the reaction CCHCCHCO* → CHCCHC* + CO* on Rh(111)
functional: rev-vdW-DF2
remark: this method missed its lab check
forward activation barrier from the adsorbed reactant: 0.84 eV

CCHCH2CCCHCHC(ads) → CHCHCCCH2CHC(ads) + C(ads) on Ir(111)
functional: r²SCAN+rVV10//rev-vdW-DF2
remark: the same calculation in rev-vdW-DF2 missed its lab check
forward activation barrier from the adsorbed reactant: 1.78 eV

*HCO → *CH + *O on the Al/Sc-terminated Al3Sc(111) facet
functional: rev-vdW-DF2
remark: this method missed its lab check
forward activation barrier from the adsorbed reactant: 0.23 eV

the reaction CH3NH2* → CH3* + NH2* on Si/Ti-terminated C54-TiSi2(131) (axes a < b < c)
functional: r²SCAN+rVV10//rev-vdW-DF2
remark: the same calculation in rev-vdW-DF2 missed its lab check
forward activation barrier from the adsorbed reactant: 2.01 eV
apparent activation energy relative to the gas-phase reactant: 0.26 eV

C2H2(a) → 2 CH(a) over the Al/Rh-terminated RhAl(110) facet
functional: RPBE//rev-vdW-DF2
forward activation barrier from the adsorbed reactant: 2.10 eV
apparent activation energy relative to the gas-phase reactant: 0.39 eV

the reaction CHCCHO* → CHCCH* + O* on Cu(111)
functional: RPBE//rev-vdW-DF2
forward activation barrier from the adsorbed reactant: 1.95 eV
apparent activation energy relative to the gas-phase reactant: 1.25 eV

*CH3CH2I → *C2H5 + *I over Co(0001)
functional: optB88-vdW//rev-vdW-DF2
remark: the same calculation in rev-vdW-DF2 missed its lab check; the barrier may be too low, as DFT didn't follow the whole path
forward activation barrier from the adsorbed reactant: 0.25 eV
apparent activation energy relative to the gas-phase reactant: -0.82 eV

AlH2F* → AlH2* + F* on the Al-terminated Al3Ti(110) surface
functional: optB88-vdW//rev-vdW-DF2
remark: the same calculation in rev-vdW-DF2 missed its lab check
forward activation barrier from the adsorbed reactant: 0.58 eV
apparent activation energy relative to the gas-phase reactant: -1.22 eV

CH3NH2* → CH3* + NH2* on N/Ti-terminated TiN(100)
functional: optB88-vdW//rev-vdW-DF2
remark: the same calculation in rev-vdW-DF2 missed its lab check
forward activation barrier from the adsorbed reactant: 1.98 eV
apparent activation energy relative to the gas-phase reactant: 0.90 eV

reaction Ru(C6H6)(chd)* → Ru(chd)* + C6H6* on Ru(0001) precovered with 7.5 NH per nm², 1.59 nm² cell, chd: 1,3-cyclohexadiene
functional: r²SCAN+rVV10//rev-vdW-DF2
remark: the same calculation in rev-vdW-DF2 missed its lab check on clean surfaces' barriers; the path may rise further; only an estimate, as no saddle converged
forward activation barrier from the adsorbed reactant: 1.44 eV
apparent activation energy relative to the gas-phase reactant: 0.34 eV

the reaction MoO2(CH3)Cl* → MoO2Cl* + CH3* on Mo(111)
functional: r²SCAN+rVV10//rev-vdW-DF2
remark: the same calculation in rev-vdW-DF2 missed its lab check
forward activation barrier from the adsorbed reactant: 0.04 eV

*CH2C(O)CHC(CH2)O → *CH2C(O)CHC(CH)O + *H over Pt(111)
functional: r²SCAN+rVV10//rev-vdW-DF2
remark: the same calculation in rev-vdW-DF2 missed its lab check
forward activation barrier from the adsorbed reactant: 0.95 eV

reaction SiCl2I* → SiCl2* + I* on Si-terminated ZrSi2(021) (axes c < a < b)
functional: RPBE//rev-vdW-DF2
forward activation barrier from the adsorbed reactant: 0.20 eV

reaction Ni(cyclo[C(CHCH3)CHCHCHCH])(EtCp)* → Ni(EtCp)* + cyclo[C(CHCH3)CHCHCHCH]* on Ni-terminated δ-Ni2Si(100) (axes b < a < c)
functional: r²SCAN+rVV10//rev-vdW-DF2
remark: the same calculation in rev-vdW-DF2 missed its lab check; the saddle has no imaginary mode on a rigid slab; the barrier may be too low, as DFT didn't follow the whole path
forward activation barrier from the adsorbed reactant: 0.54 eV

*CH3NH → *CH2NH + *H on the Al/Ni-terminated NiAl(110) facet
functional: r²SCAN+rVV10//rev-vdW-DF2
remark: the same calculation in rev-vdW-DF2 missed its lab check
forward activation barrier from the adsorbed reactant: 1.02 eV

SiClF2* → SiF2* + Cl* on the Si-terminated NiSi2(111) surface
functional: optB88-vdW//rev-vdW-DF2
remark: the same calculation in rev-vdW-DF2 missed its lab check
forward activation barrier from the adsorbed reactant: 0.87 eV